Simulation summary

Compound & Symmetry & Case & Method & Remark & Theoretical band-gap energy [eV] \\
\hline
tetragonal La2Sb4O8BrCl & I4/mmm & - & LDA & - & 0.51 \\
tetragonal LiCa2RuO6 & I4/m & +1.6% [110] uniaxial strain, lateral dimensions fixed & HSE06 & doubtful: the cells may differ in a second way, such as a distortion that only some of them made, so their differences needn't come from the stated change & 0.59 \\
orthorhombic KAsTi2O6 & Amm2 & P = 6 GPa & PBEsol & - & 2.35 \\
Lu2FeO4 & I4/mmm & - & r2SCAN & - & 0.00 \\
rhombohedral FeCuSbAsO6 & R3 & - & r2SCAN-L & doubtful: the gap is so narrow that the bands may be crossed or inverted & 0.03 \\
tetragonal AgZnSbO4 & I-4 & - & PBEsol & doubtful: the gap is so narrow that the bands may be crossed or inverted & 0.14 \\
tetragonal YSc4Ir5 & P4/mmm & +2.4% (001) biaxial strain & PBEsol & - & 0.00 \\
FeAu5 & Cmmm & - & PBEsol & not the ground state & 0.00 \\